r²SCAN+rVV10 run on bare Pt(111) slab, tricarbonyl(trimethylenemethane)ruthenium adsorbed on a full inhibitor layer of bis(dimethylamino)dimethylsilane (bound by SiMe2(NMe2)2 → SiC6H17N2* + ½ H2; 1.2 per nm²), lateral cell area: 1.67 nm² finished: d_min(C_molecule–Pt_surface) = 1.95 angstrom, height of the precursor's Ru relative to the undisturbed layer's topmost non-H atom = -2.3 angstrom, Q_Bader(adsorbate) = -0.46 e